amorphous Al3O3N, Au on Al's site, mean over sites
functional: DFT-HSE06
remark: this method missed its lab check in oxides; a learned potential made the glass; only 3 of 6 sites gave a value
vertical level position in the gap measured from E_V, charge change +1 to 0: 2.62 eV
vertical charge transition level below the CBM, charge +1 to 0: 2.05 eV

amorphous Si54C46 (at.%, mass density 2.253 g cm⁻³)
functional: r²SCAN+rVV10
remark: a learned potential made the glass
harmonic specific heat at 500 K: 0.997 J/(g K)
harmonic specific heat at 600 K: 1.05 J/(g K)

melt-quenched amorphous Sn-Si-Ge-O (cation ratio Sn:Si:Ge = 50:30:20)
functional: r²SCAN+rVV10
remark: a learned potential made the glass
harmonic specific heat at 100 K: 0.185 J/(g K)
harmonic specific heat at 150 K: 0.276 J/(g K)
harmonic specific heat at 200 K: 0.350 J/(g K)
harmonic specific heat at 250 K: 0.408 J/(g K)
harmonic specific heat at 300 K: 0.453 J/(g K)
harmonic specific heat at 400 K: 0.517 J/(g K)

melt-quenched amorphous Si:H (33 at.% H, 1.901 g/cm3)
functional: DFT-r2SCAN
remark: a learned potential made the glass
low-frequency dielectric constant: 10.603